{"formula": "ZnSnAsSb", "sg": "I2_12_12_1, no. 24", "xc": "DFT-PBEsol", "remark": "without LO-TO splitting", "highest optical phonon frequency at Γ [cm-1]": 219}
{"formula": "Ca2AgAs", "sg": "Fm-3m", "xc": "BEEF-vdW", "remark": "without LO-TO splitting", "highest optical phonon frequency at Γ [cm-1]": 173}